Crystal; Space group; Theory; Difference between the lowest direct and fundamental band gaps (E_dir − Eg) in DD-r2SCANH [eV]
wurtzite LiF; P63mc; DD-r²SCANH; 0.00
KSr2YSe4; Cmmm; DD-r²SCANH with spin-orbit coupling; 0.04
InPaO4; C2/c; DD-r²SCANH with spin-orbit coupling; 0.06
(Br2)(Cl2)(ICl3); P1; DD-r²SCANH with spin-orbit coupling; 0.09
Ba2BiSbO6; R-3; DD-r²SCANH with spin-orbit coupling; 1.12
Zr3N2Se2Br2; P-3m1; DD-r²SCANH with spin-orbit coupling; 0.94
Lu2CuSe3Cl; P3m1; DD-r²SCANH with spin-orbit coupling; 0.99
K2HfI6; I4/m; DD-r²SCANH with spin-orbit coupling; 0.00
Lu3TaO7; C222_1; DD-r²SCANH with spin-orbit coupling; 0.14
CsCuThTe3; Cmcm; DD-r²SCANH with spin-orbit coupling; 0.10
NaBa2BiH2; Pnma; DD-r²SCANH with spin-orbit coupling; 0.06
β-ZrNCl; -; DD-r²SCANH with spin-orbit coupling; 0.46